crystal, case, theory, remark, result
amorphous SiO2 surface bearing 4.1 OH groups per nm², "reaction Co(CO)3(NO) → Co(CO)2(NO)* + CO, simulation cell cross-section 1.45 nm²", HSE06-D3(BJ)//r²SCAN+rVV10, r2SCAN+rVV10 missed its lab check on barriers; its electronic state is in doubt; one patch of a glass that a learned potential made; the slab has a lower form, "activation energy E_a referenced to the adsorbed state 1.38 eV; transition-state level, with the zero of energy at the separated reactants 0.62 eV"
(2×1)-reconstructed Si0.5Ge0.5(100) with each dimer atom capped by one H, "reaction Si-H* + MoF6 → Si-MoF5* + HF, simulation cell cross-section 1.22 nm²", r²SCAN+rVV10, this method missed its lab check on barriers; a higher saddle may lie on the way; a structure isn't fully relaxed; an electron probably moves on adsorption; one random arrangement of the alloy, activation energy E_a referenced to the adsorbed state 1.11 eV
amorphous MoO3 with 4.1 OH per nm² (a model of molybdenum's native oxide), "reaction C6H11* + H2 → C6H12 + H* at a full inhibitor layer of 3-hexyne (bound by hexyne + H* → C6H11*; 2.7 per nm²), 1.46 nm² cell", r²SCAN+rVV10, this method missed its lab check on layers' densities and losses; one patch of a glass that a learned potential made, "activation energy E_a referenced to the adsorbed state 1.77 eV; transition-state level, with the zero of energy at the separated reactants 1.64 eV; overall energy change of reaction from isolated reactants to isolated products -0.11 eV"
bare Ta(110), "reaction SiMe3(NMe2) → C5H14NSi* + H* (by C-H scission; SiMe3(NMe2) = (dimethylamino)trimethylsilane), 1.23 nm² cell", RPBE//r²SCAN+rVV10, r2SCAN+rVV10 missed its lab check on barriers, "activation energy E_a referenced to the adsorbed state 0.63 eV; transition-state level, with the zero of energy at the separated reactants 1.01 eV"